Computed values

HSE06 gives a neutral sulfur vacancy defect (Vac(S)) (next to 2 Co, 1 Cu and 1 Ni) in CuCoNiS4 (space group Imma) (28-atom supercell, referenced to the pure elements) (remark: doubtful: it includes the strain energy of another functional's geometry) a formation energy of 1.82 eV.